{"formula": "InAl₃P₃As", "sg": "Pmm2", "case": "+1.5% (001) biaxial strain", "xc": "TM", "volume [Å³/atom]": 22.3}
{"formula": "Cs₂LaBiTe₄", "sg": "P2/m", "xc": "vdW-DF-cx", "volume [Å³/atom]": 41.6}